Computed values

At the PBEsol+D3(BJ) level, orthorhombic Se<sub>2</sub>Si (+1.5% biaxial strain in the (100) plane) shows a computed width of the largest electronic gap close to E<sub>F</sub> of 1.464 eV and a computed HOMO-LUMO gap of 1.464 eV. Measurements on unstrained Se2Si (phase not stated) find a band gap of 2.4 eV.